Calculated properties

[TASK] N on O's site near the interface of amorphous Al2O3 on ZnO(11-20), 2.3 Å from interface 1 on the ZnO side (remark: one site in one model; one charge is only metastable; the same calculation in HSE06 missed its lab check): +3/+2 trap level above the ZnO valence band edge = -0.37 eV, +1/0 trap level above the ZnO valence band edge = -0.31 eV